First-principles data

compound	system	functional	remark	energy change from the stoichiometric interface (relative to O2 at 0 K, uncorrected) [eV per O added]
short-circuited Mo(110)/wurtzite Al0.67Sc0.33N(0001)/Mo(110) capacitor	8 cation planes thick, ordered alloy with zigzag chains of the rarer cation, bcc Mo strained to fit the film, single domain, with 1/3 O added for each outermost cation at its top interface, polarized away from the top interface	PBEsol with a finer k-mesh on r²SCAN+rVV10 geometries	not checked against measurements; an interface reacted; includes any change in the interface's reconstruction	-3.25